Computed values

According to GGA-PBE, Sr2HfRuO6 (strontium hafnium ruthenium oxide) (space group P4/mbm) has a ρ_calc of 6.967 g/cm³, a mean nearest-neighbour (NN) spacing of 2.148 Å, a cell length a of 5.661 Å and a c lattice constant of 8.194 Å. At the GGA-PBEsol level, CdZnSn2O6 (cadmium zinc tin oxide) (space group R3) shows a ρ_calc of 6.956 g/cm³, a mean nearest-neighbour (NN) spacing of 2.065 Å, a cell length a of 5.415 Å, a c lattice constant of 14.42 Å and a mean distance between the tin site and the 6 closest atoms of 2.092 Å. At the r²SCAN level, Hf2N2O (space group P21/m) shows a ρ_calc of 10.82 g/cm³, a mean nearest-neighbour (NN) spacing of 2.057 Å, a cell length a of 4.243 Å, a lattice parameter b of 3.419 Å, a c lattice constant of 8.628 Å and an angle between the a and c axes of the conventional cell of 100.4 °. According to GGA-PBE, Sc2TaNbN4 (scandium tantalum niobium nitride) (space group P-6m2) (P-6m2 configuration, 20% heteroatomic pairs) has a ρ_calc of 7.897 g/cm³, a mean nearest-neighbour (NN) spacing of 2.203 Å, a cell length a of 3.090 Å and a c lattice constant of 21.35 Å. According to GGA-PBEsol, Ca3NiReSe7 (space group I4mm) has a ρ_calc of 5.585 g/cm³, a mean nearest-neighbour (NN) spacing of 2.572 Å, a cell length a of 4.124 Å, a c lattice constant of 32.09 Å and a mean distance between the nickel site and the 5 closest atoms of 2.346 Å. According to LDA, SiGeO4 (space group Cmmm) has a ρ_calc of 5.401 g/cm³, a mean nearest-neighbour (NN) spacing of 1.797 Å, a cell length a of 6.014 Å, a lattice parameter b of 6.075 Å, a c lattice constant of 2.773 Å and a mean distance between the silicon site and the 6 closest atoms of 1.788 Å. At the GGA-PBE level, Al3GaO6 (aluminum gallium oxide) (space group R3) shows a ρ_calc of 4.500 g/cm³, a mean nearest-neighbour (NN) spacing of 1.889 Å, a cell length a of 4.877 Å, a c lattice constant of 13.26 Å and a mean distance between the aluminum site and the 6 closest atoms of 1.939 Å. At the GGA-PBEsol level, Ta2Nb5C7 (tantalum niobium carbide) (space group C2/m) (C2/m configuration, 48% heteroatomic pairs) shows a ρ_calc of 9.823 g/cm³, a mean nearest-neighbour (NN) spacing of 2.218 Å, a cell length a of 10.43 Å, a lattice parameter b of 3.141 Å, a c lattice constant of 9.441 Å and an angle between the a and c axes of the conventional cell of 95.67 °.